optB88-vdW run on ordered V3W0.5Mo0.5 (Amm2), neutral Mo vacancy (Vac(Mo)), pure-element reservoirs, 32-atom supercell (remark: doubtful: it includes the strain energy of another functional's geometry) finished: defect formation energy = 3.2 eV
r2SCAN meta-GGA run on Nb2 Ni1 Pt1 (I4/mmm), neutral Nb on the Ni site (Nb(Ni)), pure-element reservoirs, 36-atom supercell finished: defect formation energy = 1.2 eV
r2SCAN meta-GGA run on BaPd4BiP2 (P4/mmm), neutral Pd vacancy, 32-atom cell, from the pure elements finished: defect formation energy = 1.0 eV
DFT-LDA run on Bi1 In2 Ni6 Sb1 (P-6m2), neutral Sb on the In site (Sb(In)), pure-element reservoirs, 30-atom supercell (remark: doubtful: it includes the strain energy of another functional's geometry) finished: defect formation energy = -0.4 eV